Computed values

At the PBE0-D3(BJ) on r2SCAN+rVV10 geometries level, one He atom in densified amorphous SiO2 (at one cell's bottleneck, in a ring of 6 Si and 6 O atoms, centred 1.85 Å from the nearest atom of the undisturbed glass, closest contact He to O 2.13 Å) (remark: not checked against measurements; the glass is a bond-switching model) shows a permeation barrier (highest point on the lowest-barrier path through the glass, relative to the free gas) of 0.67 eV and a diffusion activation energy E_D (maximum along the most favourable pathway through the glass, measured from the most stable site) of 0.65 eV.
According to PBE0-D3(BJ) on r2SCAN+rVV10 geometries, one Cl2 molecule in OSG (SiCOH) with one methyl group per three Si atoms (modeled as Si₃₀C₁₀O₅₅H₃₀) (at one supercell's bottleneck, ringed by 9 Si and 9 O atoms and centred 2.11 Å from the nearest atom of the empty host, with a closest Cl–O contact of 2.58 Å) (remark: not checked against measurements; the glass is a bond-switching model; a lower path may be missing) has a permeation barrier (highest point on the lowest-barrier path through the glass, relative to the free gas) of 0.96 eV and a diffusion activation energy E_D (maximum along the most favourable pathway through the glass, measured from the most stable site) of 1.44 eV.
According to r2SCAN+rVV10, one CO2 molecule in amorphous SiO₂ network averaging 1/6 OH group per Si atom (model stoichiometry Si₃₆O₇₅H₆) (at one supercell's bottleneck, ringed by 9 Si and 9 O atoms and centred 1.22 Å from the nearest atom of the empty host, with a closest C–O contact of 2.44 Å) (remark: not checked against measurements; the glass is a bond-switching model; a lower path may be missing) has a permeation barrier (highest point on the lowest-barrier path through the glass, relative to the free gas) of 1.14 eV, a diffusion activation energy E_D (maximum along the most favourable pathway through the glass, measured from the most stable site) of 1.67 eV and a change in the permeation barrier due to zero-point motion of 0.05 eV.
At the r2SCAN on r2SCAN+rVV10 geometries level, one He atom in organosilicate glass (SiCOH) with CH2 as a quarter of its bridges (modelled as Si32C16O48H32) (at one cell's bottleneck, centred 1.88 Å from the nearest atom of the undisturbed glass, closest contact He to H 2.03 Å) (remark: not checked against measurements; the glass is a bond-switching model) shows a permeation barrier (highest point on the lowest-barrier path through the glass, relative to the free gas) of 0.11 eV and a diffusion activation energy E_D (maximum along the most favourable pathway through the glass, measured from the most stable site) of 0.09 eV.
At the r2SCAN on r2SCAN+rVV10 geometries level, one N2 molecule in amorphous hydrogenated silicon carbonitride (a-SiCN:H) containing 21 at.% hydrogen (Si₄₆N₃₂C₂₆H₂₈ model) (single-cell bottleneck, center-to-nearest-atom distance 1.21 Å in the pristine glass, closest approach 1.93 Å between N and H) (remark: not checked against measurements; the glass is a bond-switching model; for the intact gas, which may also react with the glass; the gas only turns or shifts at the saddle; the gas is partly an ion, which semilocal DFT favours) shows a permeation barrier (highest point on the lowest-barrier path through the glass, relative to the free gas) of 4.74 eV and a diffusion activation energy E_D (maximum along the most favourable pathway through the glass, measured from the most stable site) of 4.68 eV.
At the r2SCAN+rVV10 level, one Ar atom in glassy ZrO₂ (at one supercell's bottleneck, ringed by 5 Zr and 5 O atoms and centred 0.95 Å from the nearest atom of the empty host, with a closest Ar–O contact of 2.41 Å) (remark: not checked against measurements; a learned potential made the glass; bonds of the glass change; a lower path may be missing) shows a permeation barrier (highest point on the lowest-barrier path through the glass, relative to the free gas) of 5.13 eV, a diffusion activation energy E_D (maximum along the most favourable pathway through the glass, measured from the most stable site) of 4.01 eV and a change in the permeation barrier due to zero-point motion of 0.03 eV.
At the r2SCAN on r2SCAN+rVV10 geometries level, one Ar atom in glassy TiO₂ (at one supercell's bottleneck, ringed by 5 Ti and 5 O atoms and centred 1.36 Å from the nearest atom of the empty host, with a closest Ar–O contact of 2.40 Å) (remark: not checked against measurements; a learned potential made the glass) shows a permeation barrier (highest point on the lowest-barrier path through the glass, relative to the free gas) of 4.20 eV and a diffusion activation energy E_D (maximum along the most favourable pathway through the glass, measured from the most stable site) of 2.73 eV.
At the r2SCAN on r2SCAN+rVV10 geometries level, one CO2 molecule in amorphous SiOCN containing 11 atomic percent hydrogen (modeled as Si₄₀O₄₀N₁₈C₁₀H₁₄) (at one cell's bottleneck, in a ring of 11 Si, 1 C, 3 N and 7 O atoms, centred 2.17 Å from the nearest atom of the undisturbed glass, closest contact C to H 2.32 Å) (remark: not checked against measurements; the glass is a bond-switching model; for the intact gas, which may also react with the glass) shows a permeation barrier (highest point on the lowest-barrier path through the glass, relative to the free gas) of 0.26 eV and a diffusion activation energy E_D (maximum along the most favourable pathway through the glass, measured from the most stable site) of 0.49 eV.